Computed values

Within DD-RSH-CAM, CFO₃Rb₃ in P6₃/m is found to have a calculated band-gap energy of 8.3 eV.
Experimentally, Mo2C (phase not stated) has a formation enthalpy of -10.9 kcal/mol, or -0.158 eV/atom (298 K). molybdenum hemicarbide in R-3m was studied in r2SCAN+rVV10, where its formation energy equals -0.1 eV per atom.
Within r2SCAN, hafnium zirconate in Pc is found to have a calculated band-gap energy of 4.3 eV.
Within r2SCAN, Ge₂La₂Se in R-3m is found to have a volume per atom of 26 A^3/atom.
Within LDA, MgPd₂Pt₂ in Immm is found to have a density of states within about 0.4 eV of the Fermi energy of 0.984 states/eV per atom.
Within OFR2, Ca₂InPt in P4/mmm is found to have a volume per atom of 24 A^3/atom.
Within SCAN, Mo₂Se₅Te₃Ti₂ in P3m1 is found to have a calculated band-gap energy of 0.0 eV.
Within r2SCAN, Ta₄W in R-3m (-4.5% strain applied along the [11-20] axis) is found to have a lowest zone-center optical phonon frequency (negative if imaginary) of 127.3 1/cm.
MnRu₃Sc₂Si₄ in C222 was studied in r2SCAN, where its net magnetization equals 0.3 μB per atom.
Within HISS+SOC, AgAu₅Ga in P4/mmm (remark: doubtful) is found to have a density of states within about 0.2 eV of the Fermi energy of 0.244 states/eV per atom.
stannite CdCu₂SnTe₄ (+2.25% strain applied along the [100] axis) was studied in PBEsol, where its E_strained − E_unstrained equals 1.516 meV atom⁻¹ and its uniaxial stress (tension positive) equals 0.773 GPa.
As measured, Bi2O3 (P-421c) has a band gap of 2.58 eV (β, tetragonal). Within PBEsol+D3(BJ), tetragonal beta-bismuth trioxide is found to have a calculated minimum vertical band gap of 1.549 eV.
Within PET-OMat-S (machine-learned potential), AgCuTlInSe4 in I-4 is found to have a formation energy of -0.3 eV per atom.
Within r2SCAN, Cd₂CsP₂Rb in P4mm (biaxially strained by -0.8% in the (001) plane) is found to have an E_strained − E_unstrained of 0.699 meV atom⁻¹ and a mean in-plane stress σ∥ (positive = tensile) of -0.498 GPa.
Sc2TiN3 in Immm was studied in HSE06 (remark: without LO-TO splitting), where its highest phonon wavenumber at q = 0 (without LO–TO splitting) equals 607 1/cm.
BeLiP in P4/nmm was studied in mBJ, where its hole effective mass (harmonic mean over directions) equals 0.408 m_0.